Task: estimate the rev-vdW-DF2 result for an ordered monolayer of the alcohol C12H26O (R-OH → RO* + ½ H2, R = dodecyl) on unmodified copper (100) (molecules packed at 4.51 per nm², 2 to a cell) (remark: this kind of calculation missed its lab check; such changes were mostly too negative).
Answer: work function change upon coating -1.15 eV